DFT results

Task: estimate the HSE result for a neutral Mo-on-Ta antisite in Ti2TaMo2 in R-3m (35-atom cell, from the pure elements) (remark: doubtful: it includes the strain energy of another functional's geometry).
Answer: defect formation energy 0.41 eV

Task: estimate the PET-OMat-S (machine-learned potential) result for a neutral Te vacancy (V_Te) (site 2 of 5) in Cd2SeTe5Zn4 in P3m1 (pure-element reservoirs, 36-atom supercell).
Answer: defect formation energy 2.82 eV